Computed values

We ran PBE0 on Ca5Ga6O14 (Cmc21) and found that its calculated least direct gap is 5.63 eV, its calculated band gap with spin-orbit coupling is 5.63 eV, its density is 4.10 g/cm³ and its energy above competing phases is -2 meV/atom.
We ran r2SCANh on Li2Ti4O9 (C2/m) and found that its calculated least direct gap is 4.59 eV, its density is 3.14 g/cm³ and its energy above competing phases is 55 meV/atom.